We ran DFT (PBEsol) on the band of the scissor of SnH2 bonded to Ge (one mode per cell) at the reacting site after the step SnH4(g) → SnH3* + H* (at neighbouring atoms of two dimers in one row (bare Si and bare Ge)) on clean, 2×1-reconstructed (001) face of silicon (A_cell = 2.4 nm²) (remark: not checked against measurements; the product may have lower forms; rough, from few k-points) and found that its IR band intensity per simulation cell (sum over both field directions parallel to the surface) is 230 km/mol.